Simulation summary

Crystal & Space group & System & Theory & Remark & Isotropic HFCC of ²⁹Si [MHz] & Axial component b of the ²⁹Si hyperfine tensor (A∥ = a + 2b) [MHz] \\
\hline
4H-carborundum & - & interstitial hydrogen next to a vanadium dopant on a silicon site, 4H polytype, charge -2, spin 1, on the quasi-cubic site of Si, about Cs symmetry, nucleus: Si with 4 C at 1.83 to 1.90 Å, 3.16 Å from the atom with the most spin, mean of 3 alike & PBEsol on HSE06 geometries & the isotropic part lacks core polarization & -23.9 & -0.56 \\
diamond cubic elemental silicon & Fd-3m, no. 227 & selenium at a substitutional site next to bismuth at a substitutional site (Se_Si–Bi_Si), charge 0, spin 1/2, about C3v symmetry, nucleus: Si with 4 Si at 2.36 to 2.37 Å, 5.81 Å from the atom with the most spin, mean of 6 alike & PBEsol on HSE06 geometries & probably depends on the cell's size; the isotropic part lacks core polarization & -19.9 & -0.33 \\
β-trisilicon tetranitride & P63/m, no. 176 & vanadium dopant on a silicon site, charge -1, spin 1, about Cs symmetry, nucleus: Si with 4 N at 1.68 to 1.74 Å, 3.07 Å from the atom with the most spin & PBEsol on HSE06 geometries & the isotropic part lacks core polarization & -8.91 & -0.74 \\